DFT results

Compound	Space group	Functional	Volume [Å³ per atom]
CoAgCu$_{4}$	Cm	DFT (PBE)	13